Calculated properties

At the r2SCAN+rVV10 level, the band of the O-H stretch of OH bonded to Hf and Si (one mode per cell) at the reacting site after the step O-H* + Hf(OEt)4 → O-Hf(OEt)3* + EtOH on Q³ α-cristobalite SiO2(101) surface (4.9 SiOH nm⁻²) (cell area 1.6 nm²) (remark: such values missed their lab check in r2SCAN+rVV10; the product may have lower forms) shows a harmonic wavenumber of 3681 cm^-1, an anharmonic vibrational frequency in the Morse approximation of 3486 cm^-1 and an ω_harm (D in place of H) of 2680 cm^-1.